Relaxed structures from a DFT study of N on O's site near the interface of amorphous Al2O3 on amorphous InGaZnO4

They can include metastable forms and reference structures, such as a clean host or a free molecule. Learned potentials proposed many of the starting structures, and made any amorphous part.

A periodic cell (Al52Ga20In20NO157Zn20, charge +5), relaxed in r2SCAN:
270
Lattice="11 0 0 0 11 0 0 0 25.6374" pbc="T T T"
O 7.589 9.457 0.199
O 0.056 9.74 0.233
In 2.78 3.948 0.53
Zn 3.506 0.467 0.825
O 5.923 7.275 0.803
O 1.523 7.78 0.751
Zn 6.417 10.701 0.896
In 3.779 7.63 0.969
O 5.788 3.254 1.203
Ga 5.804 5.367 1.201
O 3.939 5.508 1.217
In 9.309 9.043 1.215
In 0.469 6.116 1.344
Zn 0.122 2.851 1.499
O 9.306 3.685 1.513
O 0.05 0.932 1.602
O 2.929 2.146 1.622
O 3.269 9.703 1.592
Zn 1.412 9.473 1.864
O 1.122 4.336 2.213
O 5.334 0.333 2.252
O 9.771 7.283 2.434
Ga 5.867 2.076 2.582
O 8.818 10.337 2.733
O 6.523 5.545 2.932
O 4.405 7.714 3.075
Ga 10.371 0.231 3.169
Zn 8.476 5.908 3.313
O 7.441 1.783 3.399
Zn 8.936 2.918 3.406
O 1.189 6.673 3.442
Ga 2.92 1.995 3.483
O 0.408 9.625 3.469
In 4.271 9.854 3.561
O 4.688 2.626 3.91
Ga 10.814 7.841 3.946
Ga 1.441 4.794 4.011
O 2.82 0.285 4.064
Zn 5.109 4.689 4.112
O 9.395 4.521 4.314
Zn 3.012 7.06 4.265
O 10.136 1.56 4.351
In 6.103 7.408 4.371
O 6.145 9.474 4.385
In 7.621 10.93 4.449
O 1.737 2.956 4.451
O 3.28 5.154 4.553
Zn 1.6 10.097 5.049
O 7.991 6.888 5.051
O 3.003 8.771 5.129
O 6.301 4.088 5.523
Zn 0.086 2.776 5.642
Ga 5.601 2.388 5.664
O 10.715 7.99 5.702
O 0.853 4.908 5.829
O 8.976 10.168 5.829
O 6.625 0.952 5.997
In 8.358 4.88 6.075
O 5.084 6.773 6.111
In 2.72 4.009 6.414
O 4.016 2.267 6.59
In 8.78 8.228 6.723
Zn 0.326 6.473 6.807
O 0.971 10.673 6.773
In 3.932 8.253 6.982
Zn 2.679 0.854 7.144
O 9.633 2.601 7.069
In 9.933 0.455 7.152
O 1.395 2.505 7.192
O 9.452 6.227 7.418
O 4.178 10.348 7.356
Zn 5.644 5.417 7.46
O 1.828 7.58 7.598
O 6.993 8.77 7.761
In 6.35 10.813 7.755
O 7.385 4.467 7.863
Ga 0.91 9.18 7.904
O 3.982 4.482 7.993
O 10.165 8.905 8.434
O 8.315 0.384 8.495
O 5.973 1.887 8.602
In 7.984 2.577 8.58
Ga 4.308 2.703 8.576
In 0.189 3.093 8.809
O 3.262 1.144 9.101
Zn 8.513 5.55 9.08
O 4.193 8.275 9.092
O 10.827 1.004 9.245
O 5.907 6.098 9.335
Ga 3.848 10.166 9.286
O 1.941 9.713 9.378
Zn 2.259 7.519 9.597
O 9.421 3.856 9.668
In 6.312 8.153 9.665
O 5.644 10.401 9.894
Zn 1.541 0.521 9.976
O 1.654 3.906 10.005
Ga 9.982 7.95 10.065
O 8.299 7.124 10.214
O 0.455 6.919 10.344
O 4.485 3.394 10.399
Ga 4.689 5.26 10.402
In 9.267 0.231 10.476
Zn 5.944 1.372 10.554
O 7.855 1.797 10.676
O 3.17 6.345 10.808
Ga 2.821 2.996 11.2
O 9.725 9.374 11.249
O 2.067 1.382 11.578
In 1.176 5.33 11.598
In 9.105 3.079 11.723
O 3.42 9.343 11.765
Zn 7.479 6.393 11.974
Ga 4.216 7.489 11.977
O 5.917 8.434 11.981
O 5.392 5.9 12.073
O 5.14 1.224 12.269
O 10.977 3.596 12.29
Zn 5.046 10.313 12.318
O 10.019 1.01 12.385
O 8.094 4.691 12.481
O 2.754 4.157 12.601
Ga 0.809 1.266 12.872
Ga 9.79 8.947 13.048
Ga 2.276 9.14 13.225
O 8.306 7.776 13.268
O 0.536 8.295 13.339
Zn 4.303 4.84 13.433
O 3.205 7.384 13.488
O 0.509 5.614 13.596
Ga 5.938 2.026 13.669
O 7.806 2.226 13.732
Ga 6.681 8.454 13.788
O 1.459 10.764 13.764
O 5.841 3.825 14.059
Al 0.01 3.99 14.074
Al 7.696 4.104 14.094
O 6.255 10.204 14.067
O 0.568 2.262 14.384
O 9.503 10.04 14.505
Al 0.64 7.01 14.563
In 9.352 1.163 14.738
O 9.376 3.859 14.87
O 7.418 5.59 15.112
O 3.04 9.27 15.088
O 5.705 7.62 15.244
O 4.061 5.707 15.335
Al 3.571 7.531 15.286
O 5.332 1.467 15.37
O 10.203 7.31 15.523
Al 1.825 10.473 15.49
O 1.918 6.785 15.721
Al 6.21 10.961 15.657
O 2.999 3.38 15.758
Al 5.755 5.721 15.826
O 0.636 4.244 15.928
Al 2.376 5.041 16.028
Al 8.679 6.531 15.965
Al 9.79 9.036 15.952
Al 1.335 2.493 16.061
O 7.859 0.385 16.194
O 2.166 0.96 16.281
Al 4.571 2.799 16.334
O 8.173 8.272 16.325
O 0.415 9.705 16.341
O 10.476 1.935 16.623
Al 9.81 3.68 16.67
O 5.688 4.143 16.8
O 5.56 9.793 16.829
Al 6.501 8.216 16.9
O 8.089 2.961 17.241
O 8.989 5.287 17.226
O 3.91 7.692 17.244
O 6.612 6.396 17.42
Al 7.26 4.472 17.578
Al 7.93 1.292 17.698
O 4.234 1.96 17.848
O 2.322 5.237 17.824
Al 4.148 9.336 17.769
O 2.696 10.181 17.818
O 1.538 2.593 18.037
Al 0.937 9.598 18.042
Al 2.599 1.06 18.091
Al 2.697 6.881 18.259
O 10.402 3.668 18.505
O 1.296 7.909 18.544
O 6.484 0.7 18.573
Al 10.855 1.834 18.56
O 10.152 9.134 18.588
O 6.766 8.52 18.697
O 0.801 0.226 18.808
O 9.252 0.921 18.805
Al 1.213 4.242 18.804
Al 7.253 6.822 19.133
O 7.474 4.781 19.343
Al 9.431 5.01 19.346
Al 10.678 7.508 19.341
Al 5.058 1.633 19.373
O 8.995 6.819 19.441
Al 6.391 10.13 19.507
O 0.219 5.712 19.634
O 4.62 9.402 19.596
Al 9.424 10.37 19.623
O 3.575 6.702 19.805
O 3.34 0.991 19.88
O 0.513 1.988 20.41
O 5.907 2.894 20.437
O 2.175 4.093 20.364
O 6.06 6.474 20.426
O 7.895 10.074 20.439
Al 0.956 0.253 20.646
Al 4.882 7.808 20.628
O 5.595 0.383 20.808
Al 6.189 4.702 20.782
O 2.121 9.841 20.856
Al 3.803 10.57 20.869
O 9.646 4.432 21.028
Al 3.052 5.503 21.004
O 0.066 8.008 21
O 10.352 10.596 21.062
Al 1.503 2.883 21.487
Al 0.135 5.446 21.6
Al 1.805 8.191 21.6
Al 6.537 1.69 21.651
O 4.465 4.69 21.796
O 1.751 6.345 21.842
O 5.993 8.757 21.827
O 3.618 8.086 21.902
Al 7.511 9.581 22.078
O 8.182 2.181 22.217
Al 8.769 3.865 22.372
O 7.186 4.754 22.375
O 0.992 0.525 22.515
Al 10.243 7.865 22.539
O 2.794 2.336 22.629
O 0.666 3.959 22.582
O 3.877 10.824 22.742
O 9.064 9.131 22.819
Al 10.552 10.444 22.802
Al 4.222 3.316 22.908
O 10.107 6.22 22.851
O 7.097 0.086 23.037
O 5.54 2.107 23.088
O 0.655 8.866 23.282
Al 2.461 0.708 23.356
Al 4.522 8.315 23.377
Al 5.375 0.105 23.696
Al 8.335 1.233 23.743
Al 6.797 5.722 23.769
O 5.684 7.009 23.84
O 9.869 0.46 24.149
O 9.419 3.712 24.062
Al 0.229 3.822 24.26
O 5.501 9.454 24.383
O 8.037 7.094 24.519
O 4.259 3.599 24.645
O 3.179 8.281 24.568
Al 1.554 8.945 24.891
O 1.973 10.962 24.92
O 7.479 2.048 25.075
Al 6.526 8.205 25.106
O 0.633 2.356 25.166
Al 5.676 2.581 25.16
O 5.074 0.878 25.278
O 6.921 4.793 25.258
O 1.108 4.963 25.278
N 9.014 7.09 25.378
Al 0.257 0.598 25.469
Ga 8.362 3.616 25.633
O 9.555 6.03 25.56

A periodic cell (Al52Ga20In20NO157Zn20, charge +5), relaxed in r2SCAN:
270
Lattice="11 0 0 0 11 0 0 0 25.6374" pbc="T T T"
O 0.063 9.715 0.228
O 7.548 9.593 0.325
In 2.74 3.959 0.534
O 1.562 7.764 0.711
Zn 3.518 0.501 0.85
O 5.989 7.194 0.769
In 3.827 7.64 0.945
Zn 6.416 10.915 0.88
Ga 5.761 5.317 1.237
O 3.91 5.522 1.212
In 9.302 9.067 1.207
O 5.73 3.277 1.254
In 0.428 6.138 1.293
Zn 0.147 2.821 1.514
O 9.297 3.567 1.524
O 0.064 0.903 1.605
O 2.876 2.161 1.641
O 3.276 9.71 1.575
Zn 1.42 9.45 1.836
O 1.087 4.359 2.195
O 5.266 0.392 2.266
O 9.768 7.271 2.365
Ga 5.839 2.109 2.635
O 8.869 10.285 2.806
O 6.508 5.533 2.951
O 4.425 7.726 3.046
Ga 10.405 0.214 3.187
Zn 8.466 5.9 3.299
O 7.433 1.756 3.379
Zn 8.935 2.888 3.41
O 1.177 6.683 3.412
Ga 2.906 1.999 3.499
O 0.447 9.608 3.46
In 4.269 9.869 3.548
Ga 10.802 7.844 3.914
O 4.661 2.651 3.954
Ga 1.422 4.81 3.994
O 2.817 0.292 4.088
Zn 5.097 4.712 4.164
Zn 3.003 7.073 4.211
O 9.378 4.511 4.3
O 10.143 1.546 4.363
O 1.718 2.974 4.444
In 6.109 7.422 4.361
O 6.138 9.486 4.383
O 3.261 5.175 4.55
In 7.629 10.924 4.454
O 8 6.894 5.029
O 3.02 8.763 5.113
Zn 1.608 10.077 5.055
O 6.306 4.08 5.541
Zn 0.078 2.785 5.641
Ga 5.592 2.387 5.691
O 10.702 7.99 5.672
O 0.837 4.918 5.816
O 8.966 10.172 5.855
O 6.625 0.954 5.998
In 8.36 4.882 6.07
O 5.1 6.766 6.101
In 2.705 4.022 6.41
O 4 2.272 6.602
In 8.781 8.228 6.719
Zn 0.324 6.489 6.788
O 0.973 10.671 6.772
In 3.94 8.247 6.967
Zn 2.673 0.854 7.137
O 9.627 2.605 7.07
In 9.935 0.462 7.157
O 1.387 2.514 7.19
O 4.178 10.345 7.347
O 9.451 6.233 7.409
Zn 5.648 5.415 7.464
O 1.827 7.587 7.586
O 6.991 8.766 7.758
In 6.354 10.811 7.753
O 7.392 4.475 7.865
Ga 0.913 9.184 7.91
O 3.976 4.49 7.986
O 10.167 8.903 8.431
O 8.313 0.388 8.5
O 5.967 1.892 8.596
In 7.98 2.581 8.581
Ga 4.297 2.707 8.574
In 0.188 3.095 8.811
O 3.258 1.142 9.097
Zn 8.522 5.553 9.076
O 4.191 8.271 9.079
O 10.828 1.004 9.244
O 5.906 6.096 9.337
Ga 3.848 10.165 9.273
O 1.943 9.711 9.383
Zn 2.263 7.512 9.587
O 9.423 3.857 9.669
In 6.31 8.151 9.662
O 5.641 10.4 9.888
Zn 1.542 0.521 9.977
O 1.655 3.904 10.006
Ga 9.985 7.949 10.061
O 8.301 7.123 10.212
O 0.458 6.916 10.338
O 4.482 3.394 10.396
Ga 4.688 5.259 10.402
In 9.264 0.232 10.476
Zn 5.94 1.374 10.547
O 7.851 1.8 10.676
O 3.17 6.345 10.807
Ga 2.82 2.995 11.203
O 9.728 9.373 11.245
O 2.07 1.379 11.58
In 1.178 5.33 11.597
In 9.106 3.079 11.722
O 3.421 9.337 11.768
Zn 7.48 6.39 11.969
Ga 4.216 7.487 11.977
O 5.918 8.432 11.977
O 5.393 5.898 12.073
O 5.142 1.222 12.266
O 10.979 3.592 12.289
Zn 5.046 10.312 12.313
O 10.019 1.008 12.382
O 8.096 4.69 12.483
O 2.755 4.156 12.602
Ga 0.81 1.26 12.871
Ga 9.791 8.941 13.041
Ga 2.276 9.135 13.224
O 8.307 7.772 13.264
O 0.537 8.289 13.336
Zn 4.305 4.838 13.432
O 3.204 7.376 13.488
O 0.511 5.609 13.595
Ga 5.94 2.022 13.666
O 7.808 2.223 13.732
Ga 6.682 8.451 13.783
O 1.458 10.758 13.764
O 5.843 3.822 14.059
Al 0.013 3.985 14.072
Al 7.699 4.099 14.094
O 6.256 10.201 14.066
O 0.567 2.256 14.383
O 9.503 10.036 14.496
Al 0.643 7.005 14.561
In 9.355 1.16 14.735
O 9.379 3.853 14.871
O 7.422 5.582 15.117
O 3.039 9.263 15.086
O 5.708 7.614 15.24
O 4.063 5.701 15.334
Al 3.573 7.525 15.284
O 5.336 1.463 15.367
O 10.204 7.305 15.518
Al 1.824 10.466 15.489
O 1.919 6.779 15.721
Al 6.214 10.958 15.655
O 3.001 3.373 15.755
Al 5.757 5.716 15.825
O 0.639 4.237 15.926
Al 9.789 9.031 15.941
Al 2.378 5.034 16.025
Al 8.684 6.526 15.966
Al 1.337 2.486 16.061
O 7.864 0.38 16.192
O 2.166 0.953 16.278
Al 4.573 2.793 16.331
O 8.176 8.268 16.321
O 0.411 9.701 16.339
O 10.48 1.928 16.625
Al 9.816 3.674 16.67
O 5.69 4.137 16.801
O 5.562 9.788 16.827
Al 6.504 8.211 16.895
O 8.095 2.958 17.241
O 8.997 5.284 17.229
O 3.914 7.685 17.242
O 6.616 6.393 17.418
Al 7.263 4.468 17.574
Al 7.939 1.287 17.697
O 4.233 1.948 17.843
O 2.326 5.229 17.82
Al 4.15 9.329 17.767
O 2.696 10.17 17.811
O 1.543 2.586 18.037
Al 0.934 9.59 18.039
Al 2.599 1.049 18.088
Al 2.692 6.875 18.252
O 10.409 3.662 18.504
O 1.294 7.903 18.538
O 6.489 0.698 18.567
Al 10.862 1.827 18.563
O 10.158 9.13 18.602
O 6.774 8.519 18.691
O 0.814 0.218 18.808
O 9.257 0.914 18.809
Al 1.221 4.237 18.804
Al 7.26 6.821 19.13
O 7.477 4.781 19.337
Al 9.44 5.011 19.335
Al 5.059 1.63 19.366
O 9.001 6.816 19.445
Al 10.686 7.506 19.352
Al 6.397 10.129 19.496
O 0.226 5.708 19.635
O 4.627 9.396 19.595
Al 9.426 10.366 19.632
O 3.563 6.701 19.802
O 3.337 0.98 19.879
O 0.521 1.977 20.409
O 5.897 2.894 20.424
O 2.187 4.092 20.364
O 6.062 6.479 20.422
O 7.892 10.064 20.444
Al 0.982 0.241 20.644
Al 4.869 7.8 20.615
O 5.595 0.387 20.8
Al 6.191 4.699 20.768
O 2.152 9.82 20.878
Al 3.825 10.575 20.88
O 9.66 4.423 21.017
Al 3.051 5.507 21.014
O 0.078 7.987 21.017
O 10.374 10.584 21.057
Al 1.512 2.879 21.479
Al 0.128 5.441 21.605
Al 1.826 8.174 21.634
Al 6.519 1.694 21.653
O 4.471 4.706 21.808
O 5.963 8.78 21.841
O 1.744 6.327 21.863
O 3.648 8.02 21.936
Al 7.504 9.581 22.084
O 8.187 2.119 22.189
Al 8.776 3.789 22.322
O 7.217 4.71 22.322
O 1.011 0.516 22.512
O 2.803 2.328 22.612
O 0.664 3.947 22.577
Al 10.254 7.867 22.559
O 9.071 9.135 22.803
Al 10.571 10.442 22.796
O 3.905 10.836 22.754
Al 4.21 3.328 22.917
O 10.086 6.22 22.871
O 7.082 0.076 23.048
O 5.566 2.166 23.098
O 0.688 8.848 23.281
Al 2.476 0.707 23.361
Al 4.659 8.306 23.352
Al 5.382 0.114 23.742
Al 8.34 1.204 23.749
Al 6.876 5.623 23.76
O 6.007 7.087 23.827
O 9.411 3.605 24.016
O 9.883 0.439 24.146
Al 0.216 3.777 24.249
O 5.536 9.465 24.429
O 3.267 8.245 24.544
O 4.19 3.603 24.651
N 8.551 6.366 24.85
Al 1.625 8.926 24.871
O 1.987 10.929 24.912
O 8.521 7.625 25.009
O 7.493 1.951 25.129
O 6.782 4.513 25.129
O 0.654 2.327 25.161
Al 5.708 2.699 25.15
Al 6.627 8.268 25.178
O 5.064 0.957 25.281
O 1.045 4.957 25.264
Al 0.271 0.567 25.471
Ga 8.394 3.534 25.625
O 9.327 5.747 25.56

A periodic cell (Al52Ga20In20NO157Zn20, charge +5), relaxed in HSE06:
270
Lattice="11 0 0 0 11 0 0 0 25.6374" pbc="T T T"
O 7.582 9.438 0.213
O 0.044 9.732 0.224
In 2.789 3.952 0.517
O 1.528 7.778 0.727
Zn 3.502 0.478 0.819
O 5.897 7.278 0.77
Zn 6.379 10.701 0.834
In 3.776 7.641 0.948
O 5.793 3.242 1.195
Ga 5.795 5.38 1.19
O 3.933 5.516 1.188
In 9.302 9.056 1.218
In 0.488 6.121 1.336
Zn 0.117 2.85 1.471
O 9.29 3.645 1.496
O 0.06 0.92 1.582
O 2.925 2.163 1.614
O 3.262 9.704 1.574
Zn 1.402 9.489 1.835
O 5.318 0.335 2.216
O 1.102 4.344 2.216
O 9.779 7.297 2.419
Ga 5.871 2.06 2.572
O 8.839 10.327 2.754
O 6.502 5.567 2.919
O 4.407 7.731 3.056
Ga 10.381 0.241 3.154
Zn 8.458 5.94 3.308
O 7.429 1.765 3.411
Zn 8.92 2.92 3.401
O 1.192 6.68 3.427
Ga 2.931 1.998 3.475
O 0.423 9.636 3.46
In 4.27 9.862 3.534
O 4.699 2.617 3.9
Ga 10.827 7.857 3.922
O 2.83 0.285 4.043
Ga 1.456 4.795 4.004
Zn 5.111 4.682 4.102
Zn 3.012 7.068 4.238
O 10.164 1.591 4.308
O 9.325 4.534 4.319
O 6.142 9.493 4.345
In 6.08 7.438 4.376
O 1.766 2.962 4.454
O 3.284 5.163 4.549
In 7.627 10.926 4.46
O 7.96 6.919 5.041
Zn 1.615 10.1 5.045
O 3.016 8.773 5.121
O 6.282 4.087 5.527
Zn 0.089 2.764 5.648
Ga 5.606 2.38 5.659
O 10.697 7.989 5.673
O 0.861 4.906 5.812
O 8.969 10.183 5.855
O 6.629 0.947 6.006
In 8.302 4.937 6.055
O 5.093 6.8 6.119
In 2.723 3.992 6.395
O 4.027 2.26 6.588
In 8.788 8.239 6.72
Zn 0.321 6.479 6.773
O 0.978 10.666 6.778
In 3.92 8.259 6.973
O 9.666 2.536 7.106
In 9.939 0.421 7.204
Zn 2.688 0.863 7.151
O 1.404 2.515 7.198
O 4.201 10.344 7.341
O 9.437 6.248 7.39
Zn 5.627 5.415 7.473
O 1.826 7.588 7.596
O 7.024 8.785 7.776
In 6.377 10.817 7.764
O 7.399 4.465 7.85
Ga 0.927 9.184 7.917
O 3.973 4.465 7.966
O 10.184 8.908 8.441
O 8.326 0.386 8.536
O 5.993 1.898 8.617
In 8.002 2.579 8.578
Ga 4.323 2.705 8.576
In 0.196 3.062 8.817
O 3.279 1.142 9.098
Zn 8.54 5.551 9.059
O 4.206 8.279 9.07
Ga 3.873 10.17 9.248
O 10.852 0.985 9.284
O 5.899 6.096 9.346
O 1.974 9.713 9.378
Zn 2.264 7.522 9.601
In 6.308 8.144 9.649
O 9.431 3.848 9.657
O 5.653 10.393 9.878
Zn 1.576 0.507 10.007
O 1.62 3.912 10.02
Ga 9.982 7.965 10.076
O 8.307 7.122 10.21
O 4.461 3.413 10.389
Ga 4.689 5.269 10.429
O 0.454 6.936 10.371
In 9.29 0.249 10.515
Zn 5.981 1.349 10.557
O 7.888 1.807 10.691
O 3.18 6.366 10.819
Ga 2.803 3.018 11.197
O 9.721 9.382 11.27
O 2.064 1.404 11.599
In 1.168 5.342 11.612
In 9.108 3.11 11.723
O 3.415 9.335 11.818
Zn 7.485 6.398 11.977
Ga 4.213 7.495 12.004
O 5.912 8.43 11.993
O 5.389 5.904 12.089
O 5.187 1.219 12.277
O 10.953 3.64 12.303
O 10.036 1.022 12.421
Zn 5.03 10.315 12.354
O 8.078 4.688 12.496
O 2.757 4.182 12.587
Ga 0.827 1.253 12.908
Ga 9.787 8.941 13.068
O 8.298 7.785 13.277
Ga 2.274 9.125 13.266
Zn 4.302 4.841 13.448
O 0.53 8.294 13.377
O 3.208 7.374 13.518
O 0.539 5.617 13.622
Ga 5.95 2.029 13.688
O 7.813 2.232 13.763
Ga 6.673 8.452 13.798
O 1.47 10.757 13.797
O 5.843 3.825 14.079
Al 0.014 4 14.085
Al 7.701 4.103 14.111
O 6.245 10.195 14.092
O 0.594 2.289 14.385
O 9.502 10.037 14.523
Al 0.64 7.005 14.596
In 9.343 1.156 14.746
O 9.384 3.876 14.883
O 7.422 5.58 15.138
O 3.037 9.257 15.115
Al 3.57 7.518 15.309
O 5.713 7.609 15.257
O 5.332 1.465 15.379
O 4.061 5.701 15.358
O 10.194 7.301 15.542
Al 1.83 10.463 15.523
Al 6.206 10.959 15.673
O 3.002 3.379 15.772
Al 5.757 5.71 15.839
O 1.918 6.779 15.754
O 0.638 4.244 15.95
Al 2.376 5.035 16.048
Al 8.671 6.527 15.996
Al 9.789 9.027 15.963
Al 1.336 2.496 16.066
O 7.852 0.391 16.199
O 2.161 0.963 16.289
Al 4.573 2.797 16.344
O 8.174 8.268 16.347
O 0.412 9.694 16.352
O 10.471 1.932 16.612
Al 9.815 3.677 16.675
O 5.691 4.136 16.815
O 5.562 9.786 16.842
Al 6.496 8.205 16.91
O 8.994 5.281 17.249
O 8.095 2.961 17.25
O 3.914 7.686 17.255
O 6.621 6.387 17.426
Al 7.264 4.469 17.583
Al 7.93 1.292 17.702
O 2.323 5.229 17.84
Al 4.142 9.332 17.767
O 2.688 10.177 17.804
O 4.232 1.953 17.852
O 1.534 2.587 18.041
Al 0.932 9.59 18.05
Al 2.597 1.058 18.093
Al 2.69 6.876 18.259
O 10.403 3.659 18.509
O 6.486 0.696 18.575
Al 10.856 1.828 18.556
O 1.295 7.905 18.552
O 10.153 9.126 18.589
O 6.743 8.501 18.71
O 0.799 0.218 18.809
O 9.257 0.914 18.796
Al 1.205 4.235 18.805
Al 7.25 6.808 19.141
O 7.468 4.781 19.348
Al 9.429 5.01 19.338
Al 10.674 7.503 19.342
Al 5.058 1.622 19.371
O 8.991 6.816 19.444
Al 6.383 10.122 19.504
O 0.211 5.71 19.628
O 4.609 9.403 19.588
Al 9.427 10.368 19.615
O 3.571 6.7 19.804
O 3.341 0.981 19.873
O 0.516 1.978 20.406
O 5.904 2.888 20.431
O 2.159 4.093 20.369
O 6.052 6.465 20.429
O 7.894 10.072 20.42
Al 0.952 0.247 20.644
Al 4.88 7.806 20.614
O 5.592 0.38 20.801
Al 6.182 4.695 20.782
O 2.118 9.839 20.854
Al 3.799 10.562 20.86
O 9.644 4.431 21.02
Al 3.047 5.499 20.998
O 0.071 8.007 20.994
O 10.348 10.592 21.056
Al 1.493 2.879 21.487
Al 6.539 1.687 21.637
Al 0.134 5.443 21.589
Al 1.808 8.184 21.585
O 4.455 4.675 21.788
O 1.75 6.343 21.834
O 5.989 8.77 21.803
O 3.619 8.085 21.892
Al 7.51 9.584 22.058
O 8.177 2.195 22.205
Al 8.766 3.877 22.365
O 7.18 4.756 22.375
O 0.981 0.517 22.507
Al 10.245 7.861 22.526
O 2.782 2.327 22.626
O 0.658 3.957 22.579
O 3.87 10.817 22.729
O 10.106 6.219 22.833
O 9.058 9.121 22.799
Al 10.546 10.433 22.793
Al 4.215 3.299 22.895
O 7.102 0.095 23.009
O 5.529 2.089 23.067
Al 2.451 0.694 23.341
O 0.647 8.861 23.277
Al 4.531 8.335 23.357
Al 5.376 0.121 23.66
Al 8.334 1.242 23.72
Al 6.791 5.723 23.767
O 5.702 7.029 23.814
O 9.856 0.451 24.133
O 9.41 3.714 24.054
Al 0.22 3.814 24.254
O 5.521 9.469 24.358
O 8.043 7.087 24.53
O 4.259 3.587 24.631
O 3.191 8.298 24.555
Al 1.558 8.948 24.875
O 1.961 10.953 24.904
O 7.469 2.049 25.05
O 0.611 2.342 25.145
Al 6.528 8.205 25.087
Al 5.671 2.577 25.155
O 5.066 0.876 25.252
O 6.911 4.797 25.255
O 1.108 4.935 25.287
N 9.008 7.087 25.374
Al 0.247 0.589 25.45
Ga 8.349 3.61 25.621
O 9.561 6.045 25.554
